First-principles data

crystal & symmetry & system & functional & remark & substitutional energy [eV] \\
\hline
Zn$_{5}$SSe$_{2}$Te$_{2}$ & No. 8 & As$_\text{Se}$ (site 1 of 2), sublattice concentration 1/6 & vdW-DF3-opt2 & doubtful: it includes the strain energy of another functional's geometry & 1.67 \\
CsAuH3 & I4/mmm & Ba substituting for Cs, 1 in 6 & hybrid DFT (HSE06) & doubtful: it includes the strain energy of another functional's geometry & -0.01 \\
thortveitite-type scandium disilicate & - & Bi$_\text{Si}$, sublattice concentration 1/8 & r²SCAN+D3(BJ) & doubtful: it includes the strain energy of another functional's geometry & 8.60 \\
gamma′-Co$_{3}$Ti & - & Ni$_\text{Co}$, sublattice concentration 1/24 & SevenNet-l3i5 (machine-learned potential) & - & -0.21 \\
Pt7Ag5 & P2/m & Pd substituting for Ag (next to 5 Ag and 7 Pt), 1 in 10 & DFT (r2SCAN) & - & -0.19 \\
AlBAs2 & P-4m2 & Se substituting for As (next to 2 Al and 2 B), 1 in 16 & PBEsol+D3(BJ) & doubtful: it includes the strain energy of another functional's geometry & 0.44 \\
Sn$_{5}$La$_{8}$P & No. 82 & Pb$_\text{Sn}$ (site 1 of 2), sublattice concentration 1/10 & hybrid DFT (HSE06) & - & 0.24 \\
InAlP2 & Pm & Se substituting for P (site 1 of 6), 1 in 12 & vdW-DF3-opt1 & - & 0.41 \\
magnesium sesquicarbide (Mg$_{2}$C$_{3}$) & No. 12 & Li$_\text{Mg}$, sublattice concentration 1/24 & SCAN+rVV10 & doubtful: it includes the strain energy of another functional's geometry & 0.72 \\
In$_{6}$Ir & No. 123 & Ag$_\text{Ir}$, sublattice concentration 1/4 & DFT (PBEsol) & doubtful & 0.45 \\
SnGaMg$_{5}$ & No. 123 & In$_\text{Ga}$, sublattice concentration 1/8 & DFT (PBEsol) & - & 0.34 \\
ZrNi4Ag & F-43m & Au substituting for Ag, 1 in 4 & hybrid DFT (HSE06) & - & -0.70 \\
theta-manganese mononitride & - & Zn$_\text{Mn}$, sublattice concentration 1/16 & SevenNet-l3i5 (machine-learned potential) & - & 1.54 \\
MnMo$_{2}$Ti & No. 216 & Fe$_\text{Mn}$, sublattice concentration 1/8 & DFT (PBEsol) & - & 0.01 \\
lithium orthotantalate (Li$_{3}$TaO$_{4}$) & No. 13 & N$_\text{O}$ (5-fold site), sublattice concentration 1/16 & OFR2 & doubtful: it includes the strain energy of another functional's geometry & 5.13 \\
Pd$_{6}$CoFe & No. 123 & Ir$_\text{Co}$, sublattice concentration 1/4 & mBEEF & doubtful: it includes the strain energy of another functional's geometry & 0.19 \\
MgHg2STe2 & Cm & Cl substituting for Te (next to 3 Hg and 1 Mg), 1 in 12 & SG4 & doubtful: it includes the strain energy of another functional's geometry & -0.47 \\
In$_{3}$Rh$_{2}$Sc$_{3}$ & No. 189 & Ag$_\text{Rh}$, sublattice concentration 1/6 & rev-vdW-DF2 & doubtful: it includes the strain energy of another functional's geometry & 0.94 \\
Ca2LaIn9 & P4/mmm & Sc substituting for Ca, 1 in 4 & PET-OMAD-S (machine-learned potential) & - & 0.09 \\
Ir$_{2}$Si & No. 62 & Sn$_\text{Si}$, sublattice concentration 1/8 & PET-OMAD-S (machine-learned potential) & - & 2.19 \\
Bi$_{2}$Sr$_{4}$Sb & No. 122 & Si$_\text{Sb}$, sublattice concentration 1/4 & hybrid DFT (HSE06) & - & 2.63 \\
Cd$_{4}$Mg$_{2}$SeTe$_{5}$ & No. 25 & Au$_\text{Mg}$ (site 2 of 2), sublattice concentration 1/4 & DFT (PBEsol) & - & 2.36 \\
SnSi$_{3}$C$_{2}$Ge$_{2}$ & No. 156 & Bi$_\text{Si}$ (next to 3 C and 1 Ge), sublattice concentration 1/12 & DFT (PBEsol) & - & 0.49 \\
YVO4 & I41/amd & Cr substituting for V, 1 in 8 & DFT (PBEsol) & - & 2.58 \\